am-InGaZnO4, In atom (neighbours O at 2.03, 2.09, 2.11, 2.22 and 2.26 Å; nearest metal Zn at 3.07 Å; 2.07 Å from the defect) at an O vacancy (charge +2; the missing O was bonded to 3 In; nearest metals In at 2.1 Å, In at 2.2 Å, In at 2.2 Å, Zn at 3.0 Å and In at 3.2 Å) by LAK on r²SCAN geometries (remark: such values missed their lab check, which had only other elements; a learned potential made the glass) → quadrupole coupling C_Q of ¹¹⁵In -211 MHz, field-gradient asymmetry η 0.56
amorphous InGaZnO_x (In/Ga/Zn molar ratio 2/1/1), In atom (with a share of the trapped electrons; neighbours O at 2.17 and 2.23 Å; nearest metal Ga at 3.01 Å; 3.64 Å from the defect) at an O vacancy holding one H (charge -1; as H on metal; the missing O was bonded to 1 In and 2 Ga; nearest metals Ga at 1.8 Å, In at 2.1 Å, Ga at 2.7 Å, In at 3.2 Å and Zn at 3.3 Å) by r2SCAN (remark: such values missed their lab check, which had only other elements; a learned potential made the glass; it may ionize in a larger cell; metals trap two of the electrons, and in HSE06 such forms are almost never as stable as charge +1; includes a lasting rearrangement of the glass) → quadrupole coupling C_Q of ¹¹⁵In 292 MHz, field-gradient asymmetry η 0.83
amorphous InGaZnO_x (In/Ga/Zn molar ratio 4/1/1), In atom (bonded to 6 O; 3.90 Å from the defect) at an O vacancy holding one H (charge +1; as H on metal; the missing O was bonded to 2 In, 1 Ga and 1 Zn; nearest metals Ga at 2.0 Å, Zn at 2.2 Å, In at 2.4 Å, In at 2.6 Å and In at 2.8 Å) by r2SCAN (remark: such values missed their lab check, which had only other elements; a learned potential made the glass) → quadrupole coupling C_Q of ¹¹⁵In 186 MHz, field-gradient asymmetry η 0.62
amorphous indium-gallium oxide (3:1 In:Ga), In atom (bonded to 6 O at 2.10 to 2.30 Å), quenched structure 4, no defects by LAK on r²SCAN geometries (remark: such values missed their lab check, which had only other elements; a learned potential made the glass; the sign means little, as η is near 1) → quadrupole coupling C_Q of ¹¹⁵In 199 MHz